When the complex formed by a vacant Zn site and a Sn substitutional on Zn (Va_{Zn}–Sn_{Zn}) in wurtzite OZn (P6₃mc, No. 186) (charge 0, atom: O with 1 Sn at 1.93 Å and 2 Zn at 1.95 Å, 1.9 Å from the defect) is calculated with r²SCAN, the ground-state Bader charge of O is -1.23 e and the Bader charge difference Δq of O (defective minus pristine crystal) is 0.04 e.

When a surface O atom (bonded to H and Al, and to Ta of the adsorbate; donating 2 H bonds to O; 0.4 Å above the adsorbate-free surface's top heavy atom) beside intact adsorbed TaF5 on hydroxylated (0001) surface of α-Al₂O₃ with a bridging OH density of 15.3 nm⁻² (surface coverage 0.73 nm⁻²) is calculated with r2SCAN on r2SCAN+rVV10 geometries (remark: a bond of the surface opens), the Bader charge on O in the ground state is -1.42 e and the O Bader charge (core-hole state, incl. hole charge) is -0.89 e.

We ran r²SCAN on the complex formed by H in an interstitial position and a N substitutional on O (Hᵢ–N_{O}) in cuprite (Cu₂O) (charge 0, atom: O with 4 Cu at 1.83 to 1.87 Å, 3.3 Å from the defect) and found that its ground-state Bader charge of O is -1.11 e and its Bader charge difference Δq of O (defective minus pristine crystal) is -0.01 e.

When an oxygen divacancy (Va_{O}–Va_{O}) in monoclinic Ga₂O₃ (charge +2, on the O site with 3 Ga at 1.84 to 1.94 Å, atom: O with 4 Ga at 1.93 to 2.10 Å, 2.5 Å from the defect) is calculated with r²SCAN (remark: the vacancy's electrons may be shared out unevenly), the ground-state Bader charge of O is -1.30 e and the Bader charge difference Δq of O (defective minus pristine crystal) is 0.01 e.

We ran r²SCAN on interstitial O (Oᵢ) diffusion in AlN₂Ti (I4₁/amd, No. 141) (between jumps O replaces a lattice N and forces it out, taken at the rate-limiting saddle for 3D migration, where O adjoins 1 N and 1 Al and host N lies off the regular sites) and found that its QTAIM atomic charge q(O) is -1.08 e and its O Bader volume is 8.1 Å^3.

When F on O's site next to a vacancy of Zr in monoclinic ZrO2 (P21/c) (charge -3, on the O site with 3 Zr at 2.05 to 2.16 Å, atom: O with 3 Zr at 2.04 to 2.17 Å, 2.5 Å from the defect) is calculated with r²SCAN, the ground-state Bader charge of O is -1.30 e and the Bader charge difference Δq of O (defective minus pristine crystal) is 0.06 e.

We ran r2SCAN on r2SCAN+rVV10 geometries on a surface O atom (bonded to 5 Mg, and to O of the adsorbate; 0.1 Å below the adsorbate-free surface's top heavy atom) beside adsorbed atomic O on bare (100) face of MgO (surface coverage 0.71 nm⁻²) and found that its Bader charge on O in the ground state is -0.99 e.

When an O atom (bonded to C; one of 4 alike) of intact adsorbed Cr(CO)6 on bare NiAl(110) (coverage 1.08 per nm²) is calculated with r2SCAN on r2SCAN+rVV10 geometries (remark: at best metastable, as a reacted form is lower; a charge-transfer final state, so the main line may lie higher), the O Bader charge (core-hole state, incl. hole charge) is -0.72 e and the adsorbate Bader electron gain in the core-hole state (overstates charge transfer) is 0.88.

We ran r2SCAN on r2SCAN+rVV10 geometries on a surface O atom (bonded to 3 Mo, and to Sn of the adsorbate; 0.1 Å above the adsorbate-free surface's top heavy atom; one of 2 alike) beside intact adsorbed Sn(NMe2)4 on Mo(110), with half a layer of O in threefold hollows (2×1) (coverage 0.89 per nm²) and found that its Bader charge on O in the ground state is -1.19 e and its O Bader charge (core-hole state, incl. hole charge) is -0.80 e.

We ran r2SCAN on r2SCAN+rVV10 geometries on a surface O atom (bonded to In, and to C and Al of the adsorbate; 0.7 Å above the adsorbate-free surface's top heavy atom) beside reacted AlMe2Cl (split into CH3AlCl (on O) and CH3 (on O)) on bare amorphous InGaZnO4 (coverage 0.86 per nm²) (remark: one small patch, and a learned potential made the glass; other products may be lower) and found that its Bader charge on O in the ground state is -1.34 e and its O Bader charge (core-hole state, incl. hole charge) is -0.78 e.

We ran r²SCAN on H in an interstitial position (Hᵢ) in monoclinic HfO₂ (charge -1, atom: O with 4 Hf at 2.09 to 2.30 Å, 2.2 Å from the defect) and found that its ground-state Bader charge of O is -1.34 e and its Bader charge difference Δq of O (defective minus pristine crystal) is 0.01 e.

We ran r2SCAN on r2SCAN+rVV10 geometries on an O atom (in C7H5O2Ru; bonded to C; one of 2 alike) of the adsorbed product of the step O-H* + RuCpEt(CO)2 → O-Ru(C5H5)(CO)2* + C2H6 on OH-terminated α-cristobalite SiO₂(101) bearing 4.9 single Si–OH groups per square nanometer (surface coverage 0.61 nm⁻²) (remark: the product may have lower forms) and found that its Bader charge on O in the ground state is -1.12 e, its O Bader charge (core-hole state, incl. hole charge) is -0.67 e, its adsorbate Bader electron gain in the core-hole state (overstates charge transfer) is 0.13 and its highest minus lowest initial-state O 1s core-level shift (CLS) among like atoms is 0.24 eV.